rev-vdW-DF2 gives the Mo(100) slab with a single Hf-for-Mo substitution at 3.0 Å depth a Hf height above the topmost atoms of the clean surface of -3.00 Å, a Hf displacement from the ideal lattice site of 0.03 Å, a distance between Hf and the closest Mo atom of 2.77 Å, a q_Bader(Hf) of 1.06 e and a maximum relaxation distance of any host atom of 0.07 Å.